Cl6Fr2KSc (space group Fm-3m), in the unit cell of Fr2KAlCl6
functional: SCAN
calculated band gap: 4.67 eV

V2CrRh5 (space group Amm2), Amm2 order with 50% unlike pairs
functional: DFT (r2SCAN)
density of states within about 0.4 eV of the Fermi energy: 0.972 states/eV per atom
energy per atom referenced to the Amm2-ordered phase with 100% unlike pairs: 93.27 meV per atom

Li2LuNaP2 (space group P-3m1)
functional: DFT (r2SCAN)
directional harmonic mean hole mass ⟨1/mh*⟩⁻¹: 0.318 m0

C18H12Br4 (space group P-1), at 8 gigapascals
functional: rVV10
lowest optical-branch frequency at the BZ center (negative for an imaginary mode): 64.90 cm^-1

InLuSe2 (space group R-3m)
functional: hybrid DFT (HSE06)
calculated band gap: 1.01 eV

B2Co3Sm (space group P6/mmm), [0001] axis strained uniaxially by -3.6%
functional: PBEsol+SOC
remark: doubtful
net magnetization: 0.94 μB/atom
experiment: unstrained B2Co3Sm (P6/mmm): saturation moment per atom 0.0297 μB

C4N4O4Sn (space group P21/c)
functional: rev-vdW-DF2
calculated minimum direct band gap: 4.016 eV

BrCl2Rb (space group R-3m)
functional: DFT-PBEsol
conduction-band effective mass: 0.97 m0